compound	symmetry	theory	remark	bulk/shear modulus ratio	P-wave velocity V_P [km/s]	transverse sound velocity [km/s]	mean sound velocity v_m [km/s]	Debye temperature θ_D [K]	glass limit of κ_lat [W/m-K]
cubic ordered ZnSe0.875S0.125	F-43m, No. 216	r2SCAN meta-GGA	-	2.17	4.57	2.44	2.73	288	0.66
tetragonal HfBiGe2O8	I-4m2, No. 119	r2SCAN meta-GGA	metallic, and in good metals electrons carry most of the heat	2.42	6.17	3.18	3.56	459	1.3
cubic perovskite BaLiH3	-	r2SCAN meta-GGA	-	0.95	4.96	3.28	3.59	457	1.2
orthorhombic AlRhYb	Pnma, No. 62	r2SCAN meta-GGA	metallic, and in good metals electrons carry most of the heat	2.82	4.08	2.00	2.25	253	0.64
monoclinic AlPd8V2	C2/m, No. 12	r2SCAN meta-GGA	metallic, and in good metals electrons carry most of the heat	2.97	5.00	2.41	2.71	330	0.91
tetragonal Ir2TaHfLa	I-4m2, No. 119	r2SCAN meta-GGA	metallic, and in good metals electrons carry most of the heat	3.12	4.01	1.90	2.14	228	0.56
KC3O4N3	C2/m	r2SCAN meta-GGA	-	2.53	3.92	2.00	2.24	286	0.81
LiZn13	Fm-3c	r2SCAN meta-GGA	metallic, and in good metals electrons carry most of the heat	1.53	4.80	2.84	3.15	375	0.94